{"formula": "near-interfacial C_i defect in the SiO2-on-4H-SiC(11-20) structure", "case": "0.7 Å into the amorphous SiO2 from interface 2, bonded to 1 C + 1 O at charge +2, bonded to 1 C + 1 O + 1 Si at charge -2", "xc": "r²SCAN", "remark": "one site in one model; shallow levels aren't counted", "stable charge state in the p-type limit (EF at the top of the 4H-SiC valence band) [e]": 2, "q(EF = EC), 4H-SiC [e]": 0.00}